{"formula": "Cu1 Ni1 Ru4", "sg": "No. 156", "xc": "r²SCAN+rVV10", "formation energy per atom [eV/atom]": 0.2}
{"formula": "Hf2 Nb1 S3 Te3", "sg": "No. 156", "xc": "HSE06+D3(BJ)", "remark": "doubtful: it includes the strain energy of another functional's geometry", "formation energy per atom [eV/atom]": -1.2}
{"formula": "F6 K1 Rh1", "sg": "No. 148", "xc": "SevenNet-0 (machine-learned potential)", "formation energy per atom [eV/atom]": -1.8}
{"formula": "Ge2 Os2 Sc1", "sg": "No. 139", "xc": "hybrid DFT (HSE06)", "formation energy per atom [eV/atom]": -0.3}
{"formula": "Ru6Al5Ge", "sg": "Cmmm", "xc": "PET-MAD-S 1.6 (machine-learned potential)", "formation energy per atom [eV/atom]": -0.7}
{"formula": "Ba1 Cd1 Zn2", "sg": "No. 160", "xc": "RPA@r²SCAN", "formation energy per atom [eV/atom]": -0.2}
{"formula": "Ru7Pb3", "sg": "C2/m", "xc": "rMS-RPBEl", "remark": "doubtful: it includes the strain energy of another functional's geometry", "formation energy per atom [eV/atom]": 0.6}
{"formula": "V3 Zr1", "sg": "No. 129", "xc": "RPA@r²SCAN", "remark": "doubtful: it includes the strain energy of another functional's geometry", "formation energy per atom [eV/atom]": 0.1}
{"formula": "Al1 B4 Mn2 W1", "sg": "No. 47", "xc": "DFT-PBEsol", "formation energy per atom [eV/atom]": -0.4}
{"formula": "Pb2SnHg2S5", "sg": "R3m", "xc": "hybrid DFT (HSE06)", "remark": "doubtful: it includes the strain energy of another functional's geometry", "formation energy per atom [eV/atom]": -0.3}
{"formula": "Ag1 Nb2 Pd3", "sg": "No. 99", "xc": "DFT (LDA)", "remark": "doubtful: it includes the strain energy of another functional's geometry", "formation energy per atom [eV/atom]": -0.2}
{"formula": "Al1 Co1 Nb4 W2", "sg": "No. 166", "xc": "MACE-MPA-0 (machine-learned potential)", "formation energy per atom [eV/atom]": 0.0}
{"formula": "Al1 In2 N3", "sg": "No. 8", "xc": "PBEsol+D3(BJ)", "remark": "doubtful: it includes the strain energy of another functional's geometry", "formation energy per atom [eV/atom]": -0.5}
{"formula": "Ba2CoAgN", "sg": "P4/mmm", "xc": "DFT (r2SCAN)", "formation energy per atom [eV/atom]": -0.4}
{"formula": "In4 Ni1", "sg": "No. 139", "xc": "LAK", "remark": "doubtful: it includes the strain energy of another functional's geometry", "formation energy per atom [eV/atom]": 0.1}
{"formula": "Cd6 S2 Se3 Te1", "sg": "No. 8", "xc": "DFT-PBEsol", "formation energy per atom [eV/atom]": -0.5}